Relaxed structures from a DFT study of N on As's site next to Se on As's site in GaAs (F-43m)

They can include metastable forms, forms that only their symmetry keeps from distorting, and reference structures, such as a clean host or a free molecule. Many lattices were held, and may come from another functional. Learned potentials proposed many of the starting structures, and made any amorphous part.

A supercell with the defect (106 As, 108 Ga, 1 N and 1 Se atoms, net moment 1 μB), relaxed in HSE06:
216
Lattice="0 0 -17.0037 17.0042 0 0 0 -17.0043 0" pbc="T T T"
Ga 16.978 -16.953 -16.958
Ga 8.458 -14.219 -16.991
Ga 14.173 -14.17 -16.995
Ga 0.004 -11.339 -16.999
Ga 5.663 -11.343 -16.996
Ga 11.327 -11.349 -16.994
Ga 2.844 -8.5 -16.995
Ga 8.499 -8.498 -17
Ga 14.181 -8.496 -16.995
Ga 11.332 -5.667 -17.001
Ga 0.054 -5.637 -16.993
Ga 14.162 -2.828 -17
Ga 11.327 -0.003 -16.995
Ga 5.477 -0.236 -16.752
Ga 3.161 -2.674 -16.676
As 1.517 -15.676 -15.572
As 7.016 -15.656 -15.588
As 12.754 -15.59 -15.586
As 4.253 -12.77 -15.585
As 9.894 -12.777 -15.59
As 15.616 -12.781 -15.581
As 1.421 -9.919 -15.585
As 7.083 -9.92 -15.586
As 12.752 -9.92 -15.586
As 4.252 -7.069 -15.586
As 9.893 -7.059 -15.583
As 15.609 -7.061 -15.591
As 12.753 -4.25 -15.585
As 1.48 -4.178 -15.594
As 7.014 -4.175 -15.577
As 9.906 -1.416 -15.585
As 15.602 -1.434 -15.583
N 4.293 -1.412 -15.542
Ga 5.486 -2.613 -14.353
Ga 3.086 -0.236 -14.361
Ga 8.489 -16.996 -14.164
Ga 0.05 -14.224 -14.178
Ga 5.676 -14.189 -14.162
Ga 11.332 -14.17 -14.17
Ga 2.841 -11.343 -14.175
Ga 8.501 -11.341 -14.17
Ga 14.182 -11.346 -14.174
Ga 0.006 -8.495 -14.173
Ga 5.664 -8.497 -14.174
Ga 11.326 -8.491 -14.174
Ga 14.177 -5.666 -14.17
Ga 2.836 -5.647 -14.165
Ga 8.456 -5.621 -14.174
Ga 0.029 -2.84 -14.15
Ga 11.331 -2.828 -14.174
Ga 14.177 -0.001 -14.173
As 4.25 -15.656 -12.822
As 9.919 -15.587 -12.753
As 15.603 -15.598 -12.76
As 1.428 -12.771 -12.764
As 7.084 -12.755 -12.754
As 12.756 -12.755 -12.756
As 4.252 -9.92 -12.755
As 9.917 -9.917 -12.756
As 15.593 -9.92 -12.758
As 1.422 -7.078 -12.756
As 7.078 -7.074 -12.76
As 12.753 -7.082 -12.757
As 4.262 -4.175 -12.824
As 9.91 -4.243 -12.76
As 15.591 -4.249 -12.754
As 1.498 -1.41 -12.822
As 7.027 -1.413 -12.811
As 12.756 -1.418 -12.757
Ga 2.847 -14.219 -11.38
Ga 5.664 -5.621 -11.382
Ga 2.834 -2.839 -11.351
Ga 8.462 -2.829 -11.377
Ga 0.053 -0.01 -11.38
Ga 5.674 -16.996 -11.349
Ga 8.503 -14.169 -11.335
Ga 14.178 -14.176 -11.342
Ga 0.008 -11.345 -11.345
Ga 5.668 -11.341 -11.337
Ga 11.337 -11.335 -11.339
Ga 2.838 -8.498 -11.34
Ga 8.498 -8.497 -11.34
Ga 14.171 -8.503 -11.341
Ga 0.003 -5.668 -11.336
Ga 11.332 -5.665 -11.341
Ga 14.176 -2.833 -11.338
Ga 11.335 -0.001 -11.339
As 1.427 -15.594 -9.931
As 7.085 -15.587 -9.919
As 12.756 -15.59 -9.922
As 4.248 -12.777 -9.944
As 9.92 -12.752 -9.918
As 15.591 -12.755 -9.923
As 1.422 -9.922 -9.922
As 7.082 -9.917 -9.922
As 12.754 -9.919 -9.92
As 4.256 -7.059 -9.945
As 9.917 -7.082 -9.922
As 15.588 -7.086 -9.92
As 1.42 -4.25 -9.923
As 7.078 -4.243 -9.928
As 12.752 -4.247 -9.923
As 4.254 -1.416 -9.933
As 9.895 -1.418 -9.943
As 15.612 -1.412 -9.947
Ga 0.009 -14.175 -8.511
Ga 5.668 -14.17 -8.506
Ga 11.337 -14.173 -8.502
Ga 2.844 -11.349 -8.511
Ga 8.499 -11.335 -8.501
Ga 14.172 -11.338 -8.504
Ga 0.004 -8.504 -8.503
Ga 5.664 -8.491 -8.513
Ga 11.334 -8.501 -8.504
Ga 2.837 -5.667 -8.507
Ga 8.498 -5.665 -8.507
Ga 14.168 -5.667 -8.505
Ga 0.001 -2.834 -8.513
Ga 5.664 -2.828 -8.507
Ga 11.323 -2.831 -8.515
Ga 2.844 -0.003 -8.512
Ga 8.499 -0.001 -8.503
Ga 14.183 -0.007 -8.515
As 4.252 -15.59 -7.085
As 9.916 -15.59 -7.082
As 15.589 -15.587 -7.09
As 1.421 -12.757 -7.085
As 7.082 -12.755 -7.082
As 12.753 -12.754 -7.085
As 4.252 -9.92 -7.086
As 9.918 -9.919 -7.084
As 15.589 -9.92 -7.085
As 1.422 -7.083 -7.083
As 7.081 -7.082 -7.086
As 12.753 -7.084 -7.085
As 4.253 -4.25 -7.086
As 9.915 -4.247 -7.087
As 15.59 -4.249 -7.087
As 1.42 -1.417 -7.093
As 7.082 -1.418 -7.082
As 12.747 -1.414 -7.091
Ga 2.843 -14.171 -5.665
Ga 8.496 -14.176 -5.66
Ga 14.17 -14.173 -5.668
Ga 0.006 -11.337 -5.668
Ga 5.665 -11.346 -5.656
Ga 11.334 -11.338 -5.666
Ga 2.843 -8.496 -5.657
Ga 8.498 -8.503 -5.667
Ga 14.171 -8.503 -5.668
Ga 0.001 -5.666 -5.666
Ga 5.668 -5.666 -5.662
Ga 11.333 -5.667 -5.67
Ga 2.838 -2.828 -5.676
Ga 8.5 -2.833 -5.662
Ga 14.165 -2.838 -5.674
Ga 0.005 -0.001 -5.683
Ga 5.665 -0.002 -5.662
Ga 11.324 -0.007 -5.656
As 15.586 -12.752 -4.252
As 9.918 -7.086 -4.25
As 15.587 -1.399 -4.251
As 1.406 -15.588 -4.249
As 7.079 -15.599 -4.235
As 12.748 -15.587 -4.25
As 4.257 -12.781 -4.222
As 9.916 -12.755 -4.248
As 1.421 -9.919 -4.249
As 7.081 -9.92 -4.245
As 12.753 -9.92 -4.249
As 4.247 -7.061 -4.23
As 15.59 -7.084 -4.248
As 1.438 -4.247 -4.242
As 7.084 -4.25 -4.247
As 12.752 -4.249 -4.248
As 4.254 -1.435 -4.236
As 9.891 -1.412 -4.226
Ga 2.88 -16.955 -2.859
Ga 16.97 -2.871 -2.869
Ga 0.003 -14.156 -2.831
Ga 5.66 -14.225 -2.785
Ga 11.327 -14.175 -2.826
Ga 2.84 -11.339 -2.83
Ga 8.493 -11.345 -2.826
Ga 14.17 -11.337 -2.828
Ga 0.006 -8.502 -2.829
Ga 5.665 -8.495 -2.829
Ga 11.335 -8.504 -2.83
Ga 8.502 -5.668 -2.831
Ga 14.172 -5.667 -2.833
Ga 2.845 -5.637 -2.78
Ga 5.687 -2.841 -2.805
Ga 11.326 -2.834 -2.833
Ga 8.458 -0.01 -2.781
Ga 14.156 0 -2.829
As 9.907 -15.594 -1.407
As 15.59 -15.587 -1.428
As 1.423 -12.756 -1.411
As 7.074 -12.771 -1.406
As 12.753 -12.757 -1.414
As 4.253 -9.919 -1.414
As 9.916 -9.922 -1.413
As 15.59 -9.919 -1.413
As 1.425 -7.083 -1.409
As 7.082 -7.078 -1.412
As 12.756 -7.083 -1.412
As 9.916 -4.25 -1.414
As 4.243 -4.178 -1.354
As 15.596 -4.247 -1.396
Se 1.468 -1.432 -1.365
As 12.746 -1.417 -1.414
As 4.265 -15.676 -1.317
As 7.016 -1.41 -1.336
Ga 2.832 -14.187 -0.002
Ga 5.673 -5.647 0.002
Ga 8.487 -2.839 -0.001
